With HSE06, we obtain for Zn2Hg2Cd3S7 (R3m) a computed widest gap in the density of states around E_F of 1.269 eV and a computed highest occupied to lowest unoccupied eigenvalue gap of 1.269 eV. With HSE06, we obtain for a La-on-Ba substitution (La_Ba) in CaBa2S3 (P-3m1) (25% La-doped) a computed widest gap in the density of states around E_F of 2.304 eV and a computed highest occupied to lowest unoccupied eigenvalue gap of 0.000 eV.